| Crystal | Space group | Method | Second-order elastic constant C$_{33}$ [GPa] | Second-order elastic constant C$_{44}$ [GPa] | VRH Poisson's ratio | Longitudinal wave velocity of the polycrystalline aggregate [km s⁻¹] | Polycrystalline transverse sound velocity [km s⁻¹] | Debye temperature derived from elastic moduli [K] |
|---|---|---|---|---|---|---|---|---|
| ZrTiPd2Si2 | R3m | HSE06 | 271.0 | 55.14 | 0.322 | 6.123 | 3.141 | 403.6 |